Simulation summary

r2SCAN meta-GGA gives Y2RuSnSi (space group C2/m, no. 12) a DOS at the Fermi level (SOC included) of 0.52 per eV per atom.

HSE06 hybrid DFT gives La2Cu2SnSi (space group P-6m2, no. 187) a theoretical band gap of 0.00 eV.